Simulation summary

PBE predicts that MnRuAs (space group P-62m) has a magnetic moment per atom of 1.33 μB per atom. Experiment gives MnRuAs (P-62m) a saturation moment per atom of 1.3 μB (Fe2P type).